Simulation summary

Formula & Space group & Method & Lattice constant a [Å] \\
\hline
LaYCu2 & No. 225 & r2SCAN meta-GGA & 7.122 \\